DFT results

- Ge1 Ir1 Mg1 (Pnma, orthorhombic): GGA-PBEsol net magnetic moment μ 0.00 Bohr magnetons per atom
- orthorhombic PbCl2: r2SCAN+rVV10 net magnetic moment μ 0.00 Bohr magnetons per atom
- AuScSe2 (P63/mmc): r2SCAN+rVV10 net magnetic moment μ 0.00 Bohr magnetons per atom
- Hf4 Na1 P5 (C2/m, monoclinic): r²SCAN net magnetic moment μ 0.00 Bohr magnetons per atom
- H1 Pb1 Sc3 (Pm-3m, cubic): r2SCAN+rVV10 net magnetic moment μ 0.67 Bohr magnetons per atom
- Al8 Cu4 Zr1 (I4/mmm, tetragonal): r²SCAN net magnetic moment μ 0.00 Bohr magnetons per atom
- Ga2 S2 Se1 (Imm2, orthorhombic): r2SCAN+rVV10 net magnetic moment μ 0.00 Bohr magnetons per atom
- Br6 Na3 Sc1 (P2_1/c, monoclinic): r2SCAN+rVV10 net magnetic moment μ 0.00 Bohr magnetons per atom
- Cs1 Mn1 O4 (F-43m, cubic): r2SCAN+U net magnetic moment μ 0.00 Bohr magnetons per atom
- Cs1 Se2 Y1 (P6_3/mmc, hexagonal): r²SCAN net magnetic moment μ 0.00 Bohr magnetons per atom
- V2CrB6 (P6/mmm): r²SCAN (remark: the magnetic order is undecided) net magnetic moment μ 0.17 Bohr magnetons per atom
- Al1 Au6 C1 Mo2 (Pmm2, orthorhombic): r²SCAN net magnetic moment μ 0.00 Bohr magnetons per atom
- La3InC (Pm-3m): r²SCAN net magnetic moment μ 0.00 Bohr magnetons per atom
- Li5 Pb3 Pd8 (Pm-3m, cubic): r2SCAN+rVV10 net magnetic moment μ 0.00 Bohr magnetons per atom
- C3 Hg2 Ta2 Ti2 (P-3m1, trigonal): r2SCAN+rVV10 net magnetic moment μ 0.00 Bohr magnetons per atom
- Mg1 Ru2 Sc3 (P4/mmm, tetragonal): r²SCAN net magnetic moment μ 0.00 Bohr magnetons per atom